DFT results

When GaSc3S6 in Cmc2_1 is calculated with PBEsol, the density is 3.43 g cm⁻³.

When CoGa10 in P4/mmm is calculated with r2SCAN, the density is 6.79 g cm⁻³, the energy relative to competing phases is 145 meV per atom, the cohesive energy (E_coh) is 2.93 eV per atom and the Fermi-level density of states is 0.38 per eV per atom.

We ran r2SCAN on MnP in P63/mmc and found that its density is 5.06 g cm⁻³, its cohesive energy (E_coh) is 3.86 eV per atom and its Fermi-level density of states is 0.524 per eV per atom. In experiments on MnP (Pnma), the density is 5.706 g/cm³ (X-ray).

When Li2GeTe2 in Pmn2_1 is calculated with r²SCAN+rVV10, the density is 4.79 g cm⁻³, the energy relative to competing phases is 79 meV per atom and the cohesive energy (E_coh) is 3.12 eV per atom.